When Si at the Σ13 symmetric tilt grain boundary of bcc W with boundary plane (431) and tilt axis [-111] (most stable solute configuration, Γ = 1/1.02 atoms/nm²) is calculated with r²SCAN, the minimum Si-W distance from the solute is 2.50 Å, the Q_Bader(Si solute) is -0.58 e and the Voronoi cell volume of the Si solute is 15.5 Å³.